Simulation summary

Within r2SCAN meta-GGA, a VS(21-30) slab (No. 194) (top layer S, then 2 V, S and S, from the bulk band edges) is found to have an E_vac − E_VBM of 4.72 eV.
The (21-31) surface of Y6ZrO12 (R-3) (ending in O (out of 3 O) over 3 O and O, from the bulk band edges) was studied in HSE06 hybrid DFT, where its E_vac − E_VBM equals 7.00 eV.
a KTi2H2F11(110) slab (No. 2) (top layer F (out of 3 F), then H, F, 2 F (out of 3 F) and K, from the bulk band edges) was studied in r2SCAN meta-GGA, where its E_vac − E_VBM equals 10.01 eV.
a La3AlO6(130) slab (No. 36) (top layer O, then La, from the bulk band edges) was studied in HSE06 hybrid DFT, where its E_vac − E_VBM equals 5.50 eV.
Within r2SCAN meta-GGA, the (001) surface of PrMoO4Br (P-1) (ending in Br over O, from the bulk band edges) (remark: 4f levels left out) is found to have an E_vac − E_VBM of 7.66 eV.
The (201) surface of stibnite Sb2S3 (Pnma) (ending in S over 2 Sb, from the bulk band edges) was studied in r2SCAN+rVV10, where its E_vac − E_VBM equals 5.58 eV.
Within r2SCAN+rVV10, a Mg4Te3Se(001) slab (No. 115) (top layer a half layer of Mg, then Te, Mg, Te, Mg and Se, from the bulk band edges) is found to have an E_vac − E_VBM of 5.87 eV.
an Al8SbAs7(100) slab (No. 216) (top layer a half layer of Al, then SbAs3, from the bulk band edges) was studied in r2SCAN meta-GGA, where its E_vac − E_VBM equals 5.32 eV.
Within HSE06 hybrid DFT, a Co2Si-type Sr2Ge(100) slab (top layer Sr, then Sr and 2 Ge, from the bulk band edges) is found to have an E_vac − E_VBM of 2.36 eV.
Within HSE06 hybrid DFT, a Mg2Sn2As3P(110) slab (No. 5) (top layer a half layer of As, then Mg, from the bulk band edges) is found to have an E_vac − E_VBM of 4.82 eV.
Within HSE06 hybrid DFT, the (10-1) face of UO2(SeO3) (No. 11) (top layer Se (out of O2Se), then 2 O, 2 O (out of O2Se) and O, from the bulk band edges) is found to have an E_vac − E_VBM of 8.08 eV.
an Ag3PdF7(110) slab (No. 8) (top layer F, then Ag, F and F, from the bulk band edges) was studied in HSE06 hybrid DFT, where its E_vac − E_VBM equals 7.27 eV.
Within HSE06 hybrid DFT, a Cs2RbBiF6(100) slab (No. 225) (top layer a half layer of Cs, then F, from the bulk band edges) is found to have an E_vac − E_VBM of 5.65 eV.
an AgZn2InS4(110) slab (No. 121) (top layer Zn2S2, then AgInS2, from the bulk band edges) was studied in HSE06 hybrid DFT, where its E_vac − E_VBM equals 6.68 eV.
Within HSE06 hybrid DFT, the (110) surface of Cu2ZnSnS4 (I-42m) (ending in Cu2S2 over ZnSnS2, from the bulk band edges) is found to have an E_vac − E_VBM of 6.31 eV. In the lab, Cu2ZnSnS4 (I-4) shows an ionisation energy of 5.28 eV (single crystal, XPS).
Within r2SCAN+rVV10, an AgZn2InTe4(001) slab (No. 121) (top layer a half layer of Zn, then 2 Te, from the bulk band edges) is found to have an E_vac − E_VBM of 5.07 eV.